Computed values

RhIr2O6 (space group P321)
functional: DFT-r2SCAN
⟨V_Bader⟩(Rh): 10.8 Å3
⟨V_Bader⟩(Ir): 11.9 Å3
⟨V_Bader⟩(O): 9.8 Å3